Calculated properties

Calculations on Ga₂Al₄AsBi₅ (P3m1) (using the Ga₂Al₄AsSb₅ cell parameters) with r2SCAN yield a bulk modulus B of 66 GPa.
Calculations on Ar (argon) (R-3m) with HSE06+D3 yield a bulk modulus B of 3 GPa. As measured, Ar (solid, Fm-3m) has a bulk modulus of 2.68 GPa (0 K).
Calculations on AuRhS2 (P63/mmc) with r2SCAN yield a bulk modulus B of 116 GPa.
Calculations on ordered Li₃As₀.₅P₀.₅ (P-6m2) with WC yield a bulk modulus B of 36 GPa.
Calculations on Fe₄CoGa₂ (R-3m) with MACE-MPA-0 (machine-learned potential) yield a bulk modulus B of 152 GPa.
Calculations on La4AsTe3 (Cmmm) with PET-MAD-S 1.6 (machine-learned potential) yield a bulk modulus B of 58 GPa.
With MACE-MPA-0 (machine-learned potential), we obtain for Heusler TiCo₂Al a bulk modulus B of 196 GPa.
Calculations on Sc₃Au₂Hg (P4/mmm) with PET-OMat-S (machine-learned potential) yield a bulk modulus B of 90 GPa.
With PET-OMat-S (machine-learned potential), we obtain for Pt₂B (P4/mmm) a bulk modulus B of 247 GPa.
With rev-vdW-DF2, we obtain for As2SSe2 (C2/m) a bulk modulus B of 31 GPa.
With SevenNet-0 (machine-learned potential), we obtain for ZrSiC₂ (R3m) a bulk modulus B of 183 GPa.
With r2SCAN, we obtain for Fe₃Mo (Pm-3n) (using the CrFe₃ cell parameters) (remark: doubtful) a bulk modulus B of 243 GPa.
Calculations on TiMoS₂Te₂ (P-6m2) with r2SCAN+rVV10 yield a bulk modulus B of 41 GPa.
With MACE-MPA-0 (machine-learned potential), we obtain for W₅Mn₃ (I4/mmm) a bulk modulus B of 234 GPa.
Calculations on Hf₂MnIn (P4/mmm) with r2SCAN yield a bulk modulus B of 134 GPa.
With MACE-MPA-0 (machine-learned potential), we obtain for MoMnCo₆ (P-6m2) a bulk modulus B of 180 GPa.
Calculations on Ta₅W₄Al (P4/mmm) with EAM (force field) yield a bulk modulus B of 202 GPa.
With MACE-MPA-0 (machine-learned potential), we obtain for Cu₆Fe₂GeS₈ (P-4m2) (remark: not the ground state) a bulk modulus B of 69 GPa.
Calculations on Ag₈Ga (I4/mmm) (using the Ag₈Pb cell parameters) with PBEsol yield a bulk modulus B of 75 GPa.
Calculations on Ta₃Ru₃GeSi₂ (P-62m) with SevenNet-0 (machine-learned potential) yield a bulk modulus B of 227 GPa.
Calculations on BaSrCu₂S₂F₂ (P4mm) with LDA yield a bulk modulus B of 89 GPa.
With SevenNet-0 (machine-learned potential), we obtain for NaScSSe (R3m) a bulk modulus B of 47 GPa.
Calculations on CoGe2 (I4/mmm) with HSE06 yield a bulk modulus B of 137 GPa.
With r2SCAN, we obtain for BaMgSi (P63/mmc) a bulk modulus B of 37 GPa.